* InGaZnO₄ (P2/m), Al_Zn-Oᵢ pair, Ga and Zn ordered in rows, charge 0, spin 1/2, about C1 symmetry, nucleus: O with 2 Ga at 1.83 to 1.88 Å and 2 Zn at 2.05 to 2.25 Å, 2.49 Å from the atom with the most spin: DD-PBE0 on HSE06 geometries (remark: this charge is never the stable one) ¹⁷O hyperfine coupling (Axx + Ayy + Azz)/3 -18.9 MHz, oxygen-17 anisotropic hyperfine constant b, defined by A∥ = a + 2b -4.44 MHz, CQ(¹⁷O) 4.12 MHz, net spin within the atom's Voronoi cell 0.025 electrons
* a Si dangling bond (backed by two Si and one O) with added OH near the interface of Al2O3 on Si(001), 0.6 Å into the Si from interface 2, the lower (001) face of Si against Al2O3: r²SCAN (remark: one site in one model; the passivant also bonds to other atoms; this method missed its lab check) d(O-H), q = 0 0.970 angstrom, harmonic O-H stretching-mode wavenumber (q = 0) 3690 cm-1, O-H stretching-mode wavenumber including anharmonicity, charge state 0 3513 cm-1, harmonic O-D bond-stretching wavenumber, charge state q = 0 2686 cm-1, ν_anh(O-D), charge 0 2592 cm-1
* Hf₀.₅Zr₀.₅O₂ in the polar orthorhombic Pca2_1 structure with W replacing 12.5% of the cations and 6.25% of the cation sites left empty for charge compensation, unstressed, a single quasi-random Zr₁₄Hf₁₂W₄O₆₄ supercell, uniform P reversal in which polar and spacer layers trade places: HSE06 on r2SCAN+rVV10 geometries (remark: the polar phase is strongly distorted) calculated band gap (at the transition state) 4.00 eV
* trimethyl(pyrrolidino)silane adsorbed on Si0.5Ge0.5(100)-(2×1), with one H on each dimer atom, adsorbed without dissociation, 0.82/nm²: r2SCAN+rVV10 (remark: not checked against measurements; one random arrangement of the alloy) electronic adsorption energy ΔE_ads, exothermic negative -0.52 eV
* amorphous SiO₂ with an amorphous Al₂O₃ overlayer, O atom (bonded to 1 H at 0.98 Å and 2 Al at 1.76 to 1.92 Å; bonded to the added H; 5.6 Å into the amorphous Al2O3 from the interface) at interstitial H (charge +1; 5.1 Å into the amorphous Al2O3 from the interface) in a stack: HSE06 ΔSCF (remark: atoms' shifts narrowly missed their lab check; one small model of the interface; includes a wider rearrangement of the stack) O 1s binding energy shift with respect to the same atom without the defect 2.47 eV
* Ca₃Tl₅ (Cmcm), structure optimized with r2SCAN, axes chosen so that c > a > b: PBEsol + Boltzmann transport with a constant relaxation time (remark: the same calculation in r2SCAN missed its lab check on Hall coefficients for a constant mean free path; a component's sign depends on the scattering that is assumed) normal Hall coefficient at 295 K (low field along a, negative for n-type conduction) -4.03 ×10⁻¹⁰ m³/C, ordinary RH at 295 K (H ∥ b, low-field limit, negative if electron-like) 3.54 ×10⁻¹⁰ m³/C, ordinary part of the weak-field Hall coefficient at 295 K for H//c (RH < 0 if electron-like) -1.35 ×10⁻¹⁰ m³/C, 295 K ordinary Hall coeff. (low field, avg. over directions, − for electrons, + for holes) -0.612 ×10⁻¹⁰ m³/C
* gas-phase dissociative ionization e⁻ + IrCp(C2Me2)(CO) → IrCp(CO) + MeC≡CMe⁺ + 2 e⁻, C2Me2: 2-butyne: ωB97M-V//ωB97X-D3(BJ) (remark: not checked against measurements; a ground state's spin is unsure) thermodynamic threshold energy at 0 K 11.69 eV
* an isolated pair of neutral N and Lu atoms, lowest electronic state found, the interaction energy over the bare nuclei's repulsion: scalar-relativistic r2SCAN (remark: not checked against measurements) screening function φ(0.5 Å) 0.0517, screening function φ(0.6 Å) 0.0342, screening function φ(0.7 Å) 0.0224, screening function φ(0.8 Å) 0.0144, screening function φ(0.9 Å) 0.00908, screening function φ(1 Å) 0.00564
* Sb3 supported on H-capped Si(111), with a single H atom per top-layer Si atom, lowest-lying isomer found, unreacted with the support: PBEsol (remark: the same calculation in r2SCAN+rVV10 missed its lab check; rests on an intact structure that is metastable against reacting with the surface) Eb/n relative to isolated adatoms (positive = attractive) 1.99 eV, detachment energy of one atom to an isolated adatom 2.62 eV, binding energy per atom relative to free atoms (positive = bound) 2.12 eV
* Cu (111), bare, reaction MoCl5 → MoCl4* + Cl* at a full inhibitor layer of butylphosphonic acid (bound by BuPO3H2 → PC4H10O3* + ½ H2; 5.4 per nm²), supercell area 1.48 nm², p_gas = 10 Pa: transition-state theory on r2SCAN+rVV10 (remark: not checked against measurements; a higher saddle may lie on the way; a lower path may exist; from a constrained structure, not a true saddle; the adsorbed precursor is ionized, so this holds only at about one per cell; the inhibitors move aside, over an unknown barrier; the top may be a constrained point on the way into the layer; with estimated vibrations) Arrhenius Ea of the reaction from the adsorbed state at 400 °C 2.86 eV, log₁₀ of the Arrhenius prefactor for the surface reaction starting from the adsorbed state, in s⁻¹, at 400 °C 12.7, log10(k/s⁻¹) from the adsorbed state at 400 °C -8.7, log10 of forward reaction events per site per second at 400 °C, disregarding the reverse reaction -14.7
* Sn_Ga + F near the interface of amorphous Al₂O₃ on amorphous InGaZnO₄, at a depth of 0.6 Å in amorphous InGaZnO₄ from interface 1: TASK (remark: one site in one model; shallow levels aren't counted) lowest-formation-energy charge state across the whole amorphous InGaZnO₄ band gap 0.00 e
* Mo₅Si₃ (I4/mcm), V_Si center: RPBE (remark: the same calculation in r2SCAN missed its lab check on diffusion in compounds) migration energy along the c axis 0.85 eV, c-axis diffusion activation energy Q, E_f + Em, stoichiometric composition at 300 °C 2.17 eV
* adlayer of Cp on Ni/Si-terminated NiSi(010) (axes b < a < c), periodic surface cell of 1.73 square nanometres: optB88-vdW//rev-vdW-DF2 (remark: not checked against measurements; at best metastable in rev-vdW-DF2) average formation energy per adsorbate at a coverage of 4.6 nm⁻², relative to gas-phase CH₄ and H₂ 5.37 eV
* Gd-Ta co-doped m-Hf₀.₅Zr₀.₅O₂ (P21/c), 6.25 cat% Gd and 6.25 cat% Ta, stress-free, Hf₁₄Zr₁₄Gd₂Ta₂O₆₄ SQS supercell, one configuration: HSE06 (remark: not checked against measurements; 4f levels left out) calculated band gap (counting any defect levels) 5.17 eV
* one Bi atom on suspended single-layer 1H-WSe₂ with a vacancy cluster of one W plus three nearest-neighbour Se atoms, cut from the top face, where the adatom comes to rest from above, 2D periodic sheet model with 77 atoms: HSE06+rVV10 on r2SCAN+rVV10 geometries E_HOMO − E_vac (atom side) -5.16 eV, lowest unoccupied level relative to vacuum on the atom side -4.42 eV
* an intermediate of the gas-phase ligand exchange MoOF4 + Al(CH3)2Cl → MoOClF3 + Al(CH3)2F, singlet, with both the old and the new bonds: PBE0-D3(BJ)//ωB97X-D3(BJ) (remark: not checked against measurements) 298 K enthalpy referenced to the isolated reactants -95.3 kJ mol⁻¹
* SiH₃N(C(CH₃)(NCH₃))(CH₃)* → SiH₂N(C(CH₃)(NCH₃))(CH₃)* + H* on the Ni-terminated δ-Ni₂Si(100) surface (b < a < c): optB88-vdW//rev-vdW-DF2 (remark: not checked against measurements) ΔE_rxn (species adsorbed separately) -0.18 eV
* first transition state in the aqueous cleavage of the Ge-O bond of Ge(OH)3-OSi(OH)3 (a cluster model of SiGe's oxide) by water, 3 further explicit waters, in pure water, associative path; at this point: Ge-O forms: B3LYP-D4/C-PCM germanium–oxygen separation along the bond to the leaving group 1.761 angstrom, imag. freq. (abs. value) 76 cm-1, germanium–oxygen separation along the forming bond 2.508 angstrom, ∠(incoming group···central atom–leaving group) 81 deg
* MoO₂Cl₂* → MoOCl₂* + O* on Mo(321) precovered with 10.8 H/nm², periodic surface cell of 1.11 square nanometres: RPBE//rev-vdW-DF2 (remark: a pose with a barely broken bond is lower; an adsorbed state may be short-lived; it may split as it lands; the layer rearranges into a higher form than its reference, and a lower one may exist) Ea from the adsorbed reactant 0.35 eV
* amorphous indium gallium zinc oxide with an atomic ratio of In:Ga:Zn = 2:1:1, Zn atom (bonded to 5 O at 1.89 to 2.49 Å), sample 3, generated by quenching, no defect introduced: r2SCAN with semicore states (remark: such values missed their lab check; a learned potential made the glass) ⁶⁷Zn quadrupolar coupling constant C_Q -24.5 MHz
* SiH3(NMe2) adsorbed on bare rutile TiO2(110), adsorbed without dissociation, 0.87/nm²: rev-vdW-DF2//r2SCAN+rVV10 (remark: not checked against measurements; depends on the slab's thickness; at best metastable, as a reacted form is lower in r2SCAN+rVV10) electronic adsorption energy ΔE_ads, exothermic negative -0.99 eV
* R-stacked bilayer WS₂ sliding from the AbA BcB to the AbA CaC configuration, biaxially strained by -1%, stacking written from the bottom layer up, anion sites capitalized: LDA (remark: not checked against measurements; the LDA lacks long-range dispersion) binding energy between the layers 12.05 meV Å⁻²
* Lu₅Si₃C (P6₃/mcm), after r2SCAN structural relaxation: PBEsol Fermi velocity averaged over the Fermi surface 2.88 ×10⁵ m/s
* CH₂NH₂* decomposition to CH₂* + NH₂* on an Si-terminated MnP-type RhSi(011) slab with axes labelled so that b < a < c: harmonic transition-state theory on r2SCAN+rVV10//rev-vdW-DF2 (remark: the same calculation in rev-vdW-DF2 missed its lab check on barriers) log10(kf/s⁻¹) at 200 °C 4.4, log10(kf/s⁻¹) at 300 °C 6.0, log10(kf/s⁻¹) at 400 °C 7.1, base-10 logarithm of the per-site reverse rate constant in s⁻¹ at 300 °C and unit coverages -0.1
* aqueous conversion of [VO2(C6H5O2)(OH)]⁻ (tetrahedral, singlet, ligand bound by 1 phenolic O, protonated at phenolic O) to [VO(C6H4O2)(OH)2(H2O)]⁻ (octahedral, singlet, ligand bound by 2 phenolic O), balanced by liquid water; ligand, in any protonation state: catecholate: LC-ωPBE-D3(BJ)/SMD//B3LYP-D4 with no outer waters (remark: not checked against measurements) standard Gibbs free energy change at 25 °C 27.5 kJ mol⁻¹
* amorphous indium gallium zinc oxide with an atomic ratio of In:Ga:Zn = 1:1:2, O atom (bonded to 1 In and 3 Zn; 3.37 Å from the defect) at interstitial H (charge -1; as H on metal; nearest metals Zn at 1.7 Å, Ga at 1.7 Å, Zn at 2.9 Å, Zn at 3.0 Å and In at 3.3 Å): r²SCAN (remark: not checked against measurements; a learned potential made the glass; usually not the lowest form at this charge; includes a lasting rearrangement of the glass; without the cell's charged background, about 0.2 eV higher per unit of positive charge; with the core hole its sign may differ) initial-state O 1s core-level shift (CLS) from the mean O binding energy in the defect-free film 0.14 eV, O 1s BE shift (initial state only, same atom, defective minus pristine) 0.39 eV
* amorphous oxide of In and Zn in the atomic ratio 1:2, In atom (bonded to 6 O; 2.98 Å from the defect) at interstitial H (charge -1; as a hydroxyl; nearest metals Zn at 2.4 Å, In at 2.4 Å, In at 2.8 Å, Zn at 3.0 Å and In at 3.0 Å): r²SCAN (remark: not checked against measurements; a learned potential made the glass; it may ionize in a larger cell; metals trap two of the electrons, and in HSE06 such forms are almost never as stable as charge +1; without the cell's charged background, about 0.2 eV higher per unit of positive charge; with the core hole its sign may differ) initial-state In 1s core-level shift (CLS) from the mean In binding energy in the defect-free film -0.07 eV, In 1s BE shift (initial state only, same atom, defective minus pristine) 0.12 eV
* Ru (0001), bare, reaction Ru(EtCp)2 → C14H17Ru* + H* (by C-H scission; Ru(EtCp)2 = bis(ethylcyclopentadienyl)ruthenium) at a full inhibitor layer of trichloro(propyl)silane (bound by Si(nPr)Cl3 → SiC3H7Cl* + 2 Cl*; 1.3 per nm²), less one molecule per cell,, supercell area 1.57 nm², p_gas = 10 Pa: transition-state theory on rev-vdW-DF2//r2SCAN+rVV10 (remark: not checked against measurements; with estimated vibrations) Arrhenius Ea of the reaction from the adsorbed state at 250 °C 0.37 eV, log10(k/s⁻¹) from the adsorbed state at 250 °C 9.5, log10(k_rev/s⁻¹) at 250 °C 7.0, log10 of the reaction probability per impingement at T = 250 °C 0.0
* SiO_ads on tungsten (110): r2SCAN+rVV10//rev-vdW-DF2 (remark: the same calculation in rev-vdW-DF2 missed its lab check) adsorbate binding energy (negative = attractive) -3.93 eV, formation energy w.r.t. H₂O(g) + SiH₄(g) + H₂(g) -2.17 eV
* a-SiO₂ with an OH site density of 4.1 sites/nm², reaction O-H* + Mo(NtBu)2(NMe2)2 → O-Mo(NtBu)2(NMe2)* + HNMe2 (Mo(NtBu)2(NMe2)2 = bis(tert-butylimido)bis(dimethylamido)molybdenum) at a full inhibitor layer of acetic acid (bound by AcOH + OH* → C2H3O2* + H2O; 3.4 per nm²), 1.45 nm² periodic slab model: HSE06-D3(BJ)//r2SCAN+rVV10 (remark: not checked against measurements; an unconfirmed saddle; one patch of a glass that a learned potential made; the slab has a lower form) energy of the transition state with respect to the separated reactants -0.14 eV, transition-state energy relative to the adsorbed state 0.79 eV
* 3-layer stack of WSi2N4 in AbBcBbA BcCaCcB AbBcBbA stacking, stacking written from the bottom layer up, anion sites capitalized: r2SCAN+rVV10 lattice constant (fixed at the monolayer value) 2.895 angstrom
* SiO₂/Si(001) (model 2), O atom (bonded to 2 Si at 1.62 to 1.64 Å with an angle of 130°; 2.6 Å from the defect's centre; 0.2 Å into the Si from the interface) at interstitial H (charge 0; spin moment 1 μB; 1.9 Å into the Si from the interface) in a stack: r2SCAN ΔSCF on HSE06 geometries (remark: atoms' shifts narrowly missed their lab check; one small model of the interface; the mean of any spin-split line; includes this model's interface dipole) oxygen 1s binding energy minus its average over the interior of the amorphous SiO₂ lacking the defect -1.41 eV